Computed values

Calculations on a nanosheet of rhombohedral TaSSe [R3m, #160] (layer number N = 1) with DFT (LDA) (remark: doubtful) yield an electron work function of 6.0 eV.
Calculations on P-site Bi in zinc-blende BP (1/27 substitution) with DFT-PBEsol yield a substitutional energy of 4.0 eV.